In experiments on Fe (Im-3m), the work function is 4.4 eV ((001) face, approximate value). Within DFT-PBE, the (001) face of cubic Fe (Fm3̄m, #225) (3.4 Å film) (remark: doubtful) is found to have a work function of 4.25 eV.

Within SevenNet-0 (machine-learned potential), the neutral oxygen self-interstitial in tetragonal BaSrTi₂O₆ (I4mm, #107) (30-atom cell, from the pure elements) is found to have a ΔEf of 1.38 eV.

Within DFT-r2SCAN, substitutional indium on the germanium site (site 2 of 3) in trigonal Ge₃BrI₅ (P3m1, #156) (8.33% In) (remark: doubtful: the moment doesn't fit the electron count, so bands are partly filled on this k-mesh) is found to have a calculated maximum bandgap in the neighbourhood of the Fermi energy of 0.660 eV and a calculated E_gap (HOMO-LUMO) of 0.000 eV.

Experimentally, Cu0.75Ni0.25 (alloy, Fm-3m) has a band gap of 0 eV (metallic, no gap). cubic Cu₃Ni (Pm3̄m, #221) was studied in DFT-PBEsol, where its calculated electronic band gap equals 0.00 eV.

In the lab, MnSi (P213) shows a formation enthalpy of -60 kJ/mol. Within DFT-PBE, B20 MnSi (P2₁3, #198) is found to have an enthalpy of formation of -0.46 eV per atom.

Substitutional iron on the cobalt site (site 2 of 2) in orthorhombic Co₃NiSi₈ (Fmmm, #69) (1 in 6) was studied in DFT-PBE, where its a-axis lattice constant equals 7.596 Å, its b lattice parameter equals 7.587 Å, its unit-cell edge length c equals 10.76 Å, its average nearest-neighbor distance at the 8-coordinate dopant site equals 2.314 Å and its per-atom volume change ΔV/V0 equals 0.179 %.

Within DFT-PBEsol, monoclinic Ge₂BiSbTe₅ (Cm, #8) (remark: doubtful: the gap is so narrow that the bands may be crossed or inverted) is found to have a calculated electronic band gap of 0.10 eV.

CdHgSe2 (P3m1) was studied in DFT-PBEsol, where its a-axis lattice constant equals 4.327 Å, its unit-cell edge length c equals 7.057 Å, its ρ_calc equals 6.833 g/cm³, its average nearest-neighbor distance ⟨dNN⟩ equals 2.646 Å and its minimum atomic pair distance r_min equals 2.640 Å.

Within r²SCAN+D3(BJ), substitutional bismuth on the hafnium site (site 3 of 3) in monoclinic ordered Hf₀.₅Ti₀.₅N (C2, #5) (11.1% Bi) is found to have a DOS within ~0.4 eV of EF of 0.398 states/eV per atom.

In4B2AsP5 (Cm) was studied in PBE+D4 (remark: doubtful: it includes the strain energy of another functional's geometry), where its enthalpy of formation equals -0.09 eV per atom.

Within DFT (LDA), the (010) face of monoclinic FeNiB₂ (P2₁/m, #11) (9.0 Å film) (remark: doubtful: the k-mesh, or the interpolation on it, may be too coarse) is found to have a work function of 5.43 eV.

The (110) face of orthorhombic PtPdNi₂ (Pmmm, #47) (8.7 Å film) was studied in EAM (force field), where its surface energy σ equals 1.96 J/m².